| compound | symmetry | system | theory | remark | defect formation energy [eV] |
|---|---|---|---|---|---|
| Fe2CoSn | F-43m | neutral Sn-on-Co antisite, 32-atom cell, from the pure elements | r2SCAN | - | 2.31 |
| PtAu4 | I4/m | neutral Au vacancy, 30-atom cell, Pt-rich | PBEsol | - | 0.97 |
| CoNi5Pt6 | P4/mmm, No. 123 | neutral Ni vacancy (site 3 of 3), 48-atom cell, chemical potentials of the pure elements | PBEsol | - | 1.49 |
| In4PAs2Sb | I-4 | neutral As-on-Sb antisite, 32-atom cell, from the pure elements | r2SCAN+D4 | doubtful: it includes the strain energy of another functional's geometry | -0.34 |